Simulation summary

- asymmetric 52.2° grain boundary (3 -4 0)/(2 -11 10) (Σ75) in CsCl-type RuAl: r²SCAN (remark: not checked against measurements) grain boundary energy 1.7 J m-2
- a-SiO2 (4.1 OH/nm²), band of the antisymmetric deformation of CH3 bonded to Si (4 modes per cell) at the reacting site after the step O-H* + O-SiMe2(NMe2)* → (O)2SiMe2* + HNMe2 (earlier: SiMe2(NMe2)2 binds at O-H and loses NMe2 as HNMe2), supercell cross-section 1.5 nm²: GGA-PBEsol (remark: not checked against measurements; one small patch, and a learned potential made the glass; the product may have lower forms) integrated IR absorption intensity per cell, polarised along the surface normal 5.1 km/mol
- InGaZnO4 (P2/m), complex of N replacing O and Li replacing Zn, Ga and Zn ordered in rows, charge -1, spin 1/2, on the O site with 2 Ga and 2 Zn at a mean 2.03 Å, about Cs symmetry, nucleus: Zn with 1 N at 1.96 Å and 3 O at 1.98 to 2.05 Å, 1.96 Å from the atom with the most spin: HSE (remark: the isotropic part lacks core polarization) ⁶⁷Zn isotropic hyperfine interaction A_iso -27.2 MHz, ⁶⁷Zn anisotropic hyperfine constant b (A∥ = a + 2b) -1.28 MHz
- amorphous Ga2O3, Ga atom (bonded to 5 O at 1.85 to 2.23 Å), defect-free, quenched sample 3: LAK on r2SCAN geometries (remark: such values missed their lab check; a learned potential made the glass) ⁷¹Ga quadrupole coupling constant (C_Q) -17.2 MHz
- adsorbate-free Ru (0001) facet, C atom (bonded to 3 H and Si; one of 2 alike) of intact adsorbed SiMe2(NMe2)2, coverage 0.99 × 10¹⁴ cm⁻²: PBEsol ΔSCF on r2SCAN+rVV10 geometries (remark: not checked against measurements; the hole is probably overscreened in this small cell) C 1s core-level shift (CLS) referenced to C with 3 H and one Si as neighbors in the free SiMe2(NMe2)2 molecule, with the adsorbate-free substrate's work function added -0.04 eV
- [Co(CH3O3S)(H2O)5]+ in aqueous media, octahedral, quartet, ligand bound by 1 sulfuryl O; ligand, in any protonation state: methanesulfonate: B3LYP-D4/C-PCM with no outer waters bond distance d(O–H) for the H with the most positive atomic charge 0.971 Å, E_ZPE 460.6 kJ/mol, number of atoms directly bonded to the cobalt atom 6
- Mo(110), with half a layer of O in threefold hollows (2×1), reaction SiMe3(NMe2) → C5H14NSi* + H* (by C-H scission, on the surface's metal atoms; SiMe3(NMe2) = (dimethylamino)trimethylsilane), 1.12 nm² cell: r2SCAN+rVV10 (remark: this method missed its lab check on barriers) activation energy from the adsorbed state 0.48 eV, transition-state energy relative to the separated reactants -0.45 eV
- gas-phase reaction Al(CH3CH(CH3)O)(CH3)2 + Si(O)(OSiH3)3 → Al(CH3CH(CH2)O)(CH3)2 + Si(OH)(OSiH3)3, second reactant: a molecular model of a non-bridging oxygen, which is an Si-O radical; surface modeled: silica: PBE0-D3(BJ)//ωB97X-D3(BJ) (remark: not checked against measurements; the saddle lies below the separated products) enthalpy of activation at 298 K (doublet pathway, from separated reactants) -139.9 kJ/mol